Calculated properties

compound	space group	case	theory	calculated band gap [eV]
Y8C2Bi3Sb	Amm2	-	DFT-HSE06	0.00
Nb2Se	-	(100) film, about 14 Å thick, with Ta for the outermost Nb	DFT-r2SCAN	0.00
Cr2WMoN4	P-6m2	(11-20) surface, 5.6 Å film	DFT-HSE06	0.00
AlCrTaC	P$\bar{6}$m2	(11$\bar{2}$0) face, 6.0-Å-thick slab	DFT-r2SCAN	0.00